First-principles data

At the vdW-DF-C09 level, Ga6P4SbAs (space group C222, #21) shows a ΔHf of -0.29 eV atom⁻¹.